r²SCAN+rVV10 gives La$_3$SbSe$_2$ (P6$_3$/mmc) (element: F) a computed energy gap E$_g$ of the fluorine-filled host of 0.00 eV.